Within r2SCAN+rVV10 with HSE06 band edges, the Cᵢ defect in zinc-blende indium antimonide (F4̄3m, #216) (using elemental reference phases for the atomic chemical potentials) (remark: an unsure finite-size correction; a lower state may be missing; not checked against measurements) is found to have a formation energy for E_F in the middle of the band gap of 4.67 eV and a thermodynamically stable charge state at E_F = E_VBM + E_g/2 of 1 e.

Within r2SCAN with HSE06 band edges, the Li_Si defect in α-silicon nitride (substitutional on Wyckoff site 6c, surrounded by 4 nitrogen atoms at a mean 1.74 Å, atoms taken from and returned to the pure elements) (remark: an unsure finite-size correction; not checked against measurements) is found to have a formation energy for E_F in the middle of the band gap of 4.13 eV and a thermodynamically stable charge state at E_F = E_VBM + E_g/2 of -3 e.

The Ag_Zr defect in zirconia (Pca2₁, #29) (using elemental reference phases for the atomic chemical potentials) was studied in hybrid DFT (HSE06) (remark: a hybrid suits this metal reservoir poorly; not checked against measurements), where its formation energy for E_F in the middle of the band gap equals 10.84 eV, its thermodynamically stable charge state at E_F = E_VBM + E_g/2 equals -3 e, its energy of formation for net charge +1 with the electron chemical potential at the VBM equals 13.02 eV, its energy of formation for net charge 0 with the electron chemical potential at the VBM equals 13.63 eV, its energy of formation for net charge -1 with the electron chemical potential at the VBM equals 14.73 eV and its energy of formation for net charge -2 with the electron chemical potential at the VBM equals 16.46 eV.

Within r2SCAN+rVV10 with HSE06 band edges, the Cᵢ defect in zinc-blende gallium antimonide (using elemental reference phases for the atomic chemical potentials) (remark: an unsure finite-size correction; a lower state may be missing; not converged with the cell's size; not checked against measurements) is found to have a formation energy for E_F in the middle of the band gap of 4.52 eV and a thermodynamically stable charge state at E_F = E_VBM + E_g/2 of 0.00 e.

Within rev-vdW-DF2 with HSE06 band edges, interstitial Ti in In3AlAs4 (P-43m) (an ordered alloy, with the pure elements as reservoirs) (remark: a lower state may be missing; not checked against measurements) is found to have a formation energy for E_F in the middle of the band gap of 1.03 eV and a thermodynamically stable charge state at E_F = E_VBM + E_g/2 of 3 e.

The Mgᵢ defect in sphalerite zinc selenide (using elemental reference phases for the atomic chemical potentials) was studied in rev-vdW-DF2 with HSE06 band edges (remark: a lower state may be missing; not checked against measurements), where its formation energy for E_F in the middle of the band gap equals 0.39 eV and its thermodynamically stable charge state at E_F = E_VBM + E_g/2 equals 2 e.

The B_Se defect in rhombohedral indium monoselenide (Wyckoff site 3a, coordination number 3 with In ligands, mean distance 2.65 Å, each chemical potential equal to the energy per atom of the pure element) was studied in rev-vdW-DF2 with HSE06 band edges (remark: not checked against measurements), where its formation energy for E_F in the middle of the band gap equals 3.98 eV and its thermodynamically stable charge state at E_F = E_VBM + E_g/2 equals -1 e.

Within hybrid DFT (HSE06), the C_Zr defect in HZO (P1̄, #2) (atomically ordered alloy, each species in equilibrium with its pure elemental phase) (remark: a hybrid suits this metal reservoir poorly; not checked against measurements) is found to have a formation energy for E_F in the middle of the band gap of 8.86 eV, a thermodynamically stable charge state at E_F = E_VBM + E_g/2 of 0.00 e, an energy of formation for net charge 0 with the electron chemical potential at the VBM of 8.86 eV, an energy of formation for net charge -1 with the electron chemical potential at the VBM of 13.55 eV and an energy of formation for net charge -2 with the electron chemical potential at the VBM of 18.26 eV.

Ba on C's site in 4H-SiC (P63mc) (on the 2b site with 4 Si neighbours at a mean 1.88 Å, with the pure elements as reservoirs) was studied in r2SCAN with HSE06 band edges (remark: not converged with the cell's size; not checked against measurements), where its formation energy for E_F in the middle of the band gap equals 12.27 eV and its thermodynamically stable charge state at E_F = E_VBM + E_g/2 equals 2 e.

The Be_Zn defect in indium gallium zinc oxide (R3m, #160) (using elemental reference phases for the atomic chemical potentials) was studied in r2SCAN with HSE06 band edges (remark: not checked against measurements), where its formation energy for E_F in the middle of the band gap equals -1.75 eV and its thermodynamically stable charge state at E_F = E_VBM + E_g/2 equals 0.00 e.

Zn on Ba's site in tetragonal BaTiO3 (P4mm) (with the pure elements as reservoirs) was studied in rev-vdW-DF2 with HSE06 band edges (remark: the perfect host is probably unstable at 0 K; not checked against measurements), where its formation energy for E_F in the middle of the band gap equals 5.28 eV and its thermodynamically stable charge state at E_F = E_VBM + E_g/2 equals 0.00 e.

The Cuᵢ defect in 2H-molybdenum ditelluride (P6₃/mmc, #194) (using elemental reference phases for the atomic chemical potentials) was studied in rev-vdW-DF2 with HSE06 band edges (remark: a lower state may be missing; not checked against measurements), where its formation energy for E_F in the middle of the band gap equals 1.00 eV and its thermodynamically stable charge state at E_F = E_VBM + E_g/2 equals 1 e.

Within r2SCAN with HSE06 band edges, the Clᵢ defect in α-alumina (using elemental reference phases for the atomic chemical potentials) (remark: a lower state may be missing; the guest may have taken a host atom's site; not checked against measurements) is found to have a formation energy for E_F in the middle of the band gap of 9.70 eV and a thermodynamically stable charge state at E_F = E_VBM + E_g/2 of -1 e.

Within hybrid DFT (HSE06), the Sr_Y defect in cubic yttrium oxide (Wyckoff site 8a, coordination number 6 with O ligands, mean distance 2.28 Å, each chemical potential equal to the energy per atom of the pure element) (remark: a lower state may be missing; a hybrid suits this metal reservoir poorly; not checked against measurements) is found to have a formation energy for E_F in the middle of the band gap of 3.17 eV, a thermodynamically stable charge state at E_F = E_VBM + E_g/2 of -1 e, an energy of formation for net charge +1 with the electron chemical potential at the VBM of 5.13 eV, an energy of formation for net charge 0 with the electron chemical potential at the VBM of 5.34 eV and an energy of formation for net charge -1 with the electron chemical potential at the VBM of 6.00 eV.

Within r2SCAN+rVV10 with HSE06 band edges, the Asᵢ defect in Ge₄SSe₃ (P1̄, #2) (ordered alloy, under the most favorable growth conditions for the defect, Δμ_As = -0.16 eV relative to the elemental phase) (remark: a lower state may be missing; not checked against measurements) is found to have a formation energy for E_F in the middle of the band gap of 1.49 eV.

The Bi_Zn defect in zinc orthostannate (P4₁22, #91) (substitutional on Wyckoff site 4c, surrounded by 4 oxygen atoms at a mean 1.99 Å, atoms taken from and returned to the pure elements) was studied in r2SCAN with HSE06 band edges (remark: not checked against measurements), where its formation energy for E_F in the middle of the band gap equals 1.13 eV and its thermodynamically stable charge state at E_F = E_VBM + E_g/2 equals 1 e.

The Nᵢ defect in beta-gallium oxide (C2/m, #12) (using elemental reference phases for the atomic chemical potentials) was studied in rev-vdW-DF2 with HSE06 band edges (remark: a lower state may be missing; not checked against measurements), where its formation energy for E_F in the middle of the band gap equals 4.54 eV and its thermodynamically stable charge state at E_F = E_VBM + E_g/2 equals 1 e.

Within rev-vdW-DF2 with HSE06 band edges, C on F's site in rhombohedral YOF (R-3m) (with the pure elements as reservoirs) (remark: not checked against measurements) is found to have a formation energy for E_F in the middle of the band gap of 10.38 eV and a thermodynamically stable charge state at E_F = E_VBM + E_g/2 of 1 e.

Within rev-vdW-DF2 with HSE06 band edges, Ga on Al's site in AlSb (F-43m) (with the pure elements as reservoirs) (remark: not checked against measurements) is found to have a formation energy for E_F in the middle of the band gap of 0.11 eV and a thermodynamically stable charge state at E_F = E_VBM + E_g/2 of 0.00 e.

Sn on As's site in As2Se3 (C2/m) (on the 4i site with 6 Se neighbours at a mean 2.68 Å, with the pure elements as reservoirs) was studied in r2SCAN+rVV10 with HSE06 band edges (remark: not checked against measurements), where its formation energy for E_F in the middle of the band gap equals -0.65 eV and its thermodynamically stable charge state at E_F = E_VBM + E_g/2 equals 1 e.

Sr on La's site in hexagonal La2O3 (P-3m1) (with the pure elements as reservoirs) was studied in r2SCAN with HSE06 band edges (remark: not checked against measurements), where its formation energy for E_F in the middle of the band gap equals 2.13 eV and its thermodynamically stable charge state at E_F = E_VBM + E_g/2 equals -1 e.

Within r2SCAN+rVV10 with HSE06 band edges, Mo on W's site in 2H-WSe2 (P63/mmc) (with the pure elements as reservoirs) (remark: not checked against measurements) is found to have a formation energy for E_F in the middle of the band gap of -0.44 eV and a thermodynamically stable charge state at E_F = E_VBM + E_g/2 of 0.00 e.

Within rev-vdW-DF2 with HSE06 band edges, the Ta_Ge defect in cristobalite-like germanium diselenide (I4̄2d, #122) (using elemental reference phases for the atomic chemical potentials) (remark: not checked against measurements) is found to have a formation energy for E_F in the middle of the band gap of -0.18 eV and a thermodynamically stable charge state at E_F = E_VBM + E_g/2 of 1 e.

Within rev-vdW-DF2 with HSE06 band edges, the In_Pb defect in PZT 50/50 (R3m, #160) (Wyckoff site 3a, coordination number 9 with O ligands, mean distance 2.77 Å, each chemical potential equal to the energy per atom of the pure element) (remark: not checked against measurements) is found to have a formation energy for E_F in the middle of the band gap of 0.51 eV and a thermodynamically stable charge state at E_F = E_VBM + E_g/2 of 1 e.